formula & symmetry & system & theory & remark & density of states within about 0.4 eV of the Fermi level [states/eV per atom] \\
\hline
Mg5In & C2/m, #12 & Zn dopant on a Mg site (site 3 of 3), site fraction 1/45 & DFT (r2SCAN) & doubtful & 0.360 \\